DFT results

- Ag2ClI in R-3m: LDA E_form -0.42 eV atom⁻¹